Calculated properties

CaGeN2 (space group I-42d); a calculation of effective masses (r2SCAN on HSE06's structure, without spin-orbit coupling); avg. mh* 1.04 m0; electron density-of-states effective mass 0.32 m0; minimum directional electron effective mass 0.29 m0; effective electron mass mn* in the direction of largest mass 0.35 m0; interband spacing to the next-higher band at the electron band edge 1.29 eV; hole density-of-states effective mass 1.27 m0
Tl2CuTaSe4 (space group Fddd); PBE, averaged at 300 K; avg. mh* 1.18 m0
Ge2TeI2 (space group P-3m1); r2SCAN+rVV10, averaged at 300 K; avg. mh* 0.38 m0
Bi12TiO20 (space group I23); r2SCAN, averaged at 300 K; avg. mh* 1.37 m0
cesium magnesium iodide CsMgI3 (space group P63/mmc); r2SCAN+rVV10, averaged at 300 K; avg. mh* 1.04 m0
calcium gallium oxide CaGa2O4 (space group Fd-3m); a calculation of effective masses (r2SCAN on HSE06's structure, without spin-orbit coupling); avg. mh* 5.26 m0; electron density-of-states effective mass 0.32 m0; minimum directional electron effective mass 0.32 m0; effective electron mass mn* in the direction of largest mass 0.32 m0; interband spacing to the next-higher band at the electron band edge 2.93 eV; hole density-of-states effective mass 13.63 m0
GeAsTe4I3 (space group P3m1); r2SCAN+D4, averaged at 300 K; avg. mh* 2.07 m0
potassium magnesium tantalum oxide K2MgTa2O7 (space group R-3m); a calculation of effective masses (r2SCAN on HSE06's structure, without spin-orbit coupling); avg. mh* 3.25 m0; electron density-of-states effective mass 0.64 m0; minimum directional electron effective mass 0.62 m0; effective electron mass mn* in the direction of largest mass 0.67 m0; interband spacing to the next-higher band at the electron band edge 1.52 eV; hole density-of-states effective mass 4.89 m0
thallium chromium tin selenide TlCrSn2Se6 (space group C2/m); r2SCAN+rVV10, averaged at 300 K; avg. mh* 0.48 m0
ordered In0.25Ga0.75Se (space group Pm); r2SCAN+rVV10, averaged at 300 K; avg. mh* 0.36 m0
SrCdZnP2 (space group P21/m); r2SCAN, averaged at 300 K; avg. mh* 0.40 m0
ThNBr (space group P4/nmm); r2SCAN+rVV10, averaged at 300 K; avg. mh* 1.17 m0
tin oxide SnO (space group C2/c); r2SCAN, averaged at 300 K; avg. mh* 0.51 m0
ordered W0.5Mo0.5Te2 (space group P-6m2); r2SCAN, averaged at 300 K; avg. mh* 0.79 m0
Cu3Sn4Se2I7 (space group P3m1); a calculation of effective masses (r2SCAN on HSE06+D3's structure, without spin-orbit coupling); avg. mh* 0.32 m0; electron density-of-states effective mass 0.58 m0; minimum directional electron effective mass 0.41 m0; effective electron mass mn* in the direction of largest mass 32.82 m0; interband spacing to the next-higher band at the electron band edge 0.51 eV; hole density-of-states effective mass 0.39 m0
Cr2SeSBr2 (space group Pmm2); r2SCAN+rVV10, averaged at 300 K; avg. mh* 0.65 m0